Computed values

gaseous Mo(O)HCl, name: chlorohydridooxomolybdenum | G0W0@ωB97X-D3(BJ)//ωB97X-D3(BJ) (remark: not checked against measurements) | BE of occupied level 1 (levels counted from the highest, degeneracies grouped) 9.8 eV | BE of occupied level 2 (levels counted from the highest, degeneracies grouped) 10.0 eV | BE of occupied level 3 (levels counted from the highest, degeneracies grouped) 11.7 eV | BE of occupied level 4 (levels counted from the highest, degeneracies grouped) 12.2 eV | BE of occupied level 5 (levels counted from the highest, degeneracies grouped) 12.3 eV | BE of occupied level 6 (levels counted from the highest, degeneracies grouped) 12.7 eV
gaseous GeHBr3, name: tribromogermane | G0W0@ωB97X-D3(BJ)//ωB97X-D3(BJ) | BE of occupied level 1 (levels counted from the highest, degeneracies grouped) 10.9 eV | BE of occupied level 2 (levels counted from the highest, degeneracies grouped) 11.1 eV | BE of occupied level 3 (levels counted from the highest, degeneracies grouped) 11.6 eV | BE of occupied level 4 (levels counted from the highest, degeneracies grouped) 13.4 eV | BE of occupied level 5 (levels counted from the highest, degeneracies grouped) 14.0 eV | BE of occupied level 6 (levels counted from the highest, degeneracies grouped) 18.4 eV
gaseous AlHCl, name: chlorohydridoaluminium | G0W0@ωB97X-D3(BJ)//ωB97X-D3(BJ) (remark: not checked against measurements) | BE of occupied level 1 (levels counted from the highest, degeneracies grouped) 8.6 eV | BE of occupied level 2 (levels counted from the highest, degeneracies grouped) 11.8 eV | BE of occupied level 3 (levels counted from the highest, degeneracies grouped) 12.2 eV | BE of occupied level 4 (levels counted from the highest, degeneracies grouped) 12.4 eV | BE of occupied level 5 (levels counted from the highest, degeneracies grouped) 12.9 eV | BE of occupied level 6 (levels counted from the highest, degeneracies grouped) 14.5 eV
gaseous Co(MeCp)2, name: bis(methylcyclopentadienyl)cobalt | G0W0@ωB97X-D3(BJ)//ωB97X-D3(BJ) (remark: not checked against measurements) | BE of occupied level 1 (levels counted from the highest, degeneracies grouped) 5.6 eV | BE of occupied level 2 (levels counted from the highest, degeneracies grouped) 6.9 eV | BE of occupied level 3 (levels counted from the highest, degeneracies grouped) 7.6 eV | BE of occupied level 4 (levels counted from the highest, degeneracies grouped) 7.9 eV | BE of occupied level 5 (levels counted from the highest, degeneracies grouped) 8.3 eV | BE of occupied level 6 (levels counted from the highest, degeneracies grouped) 8.4 eV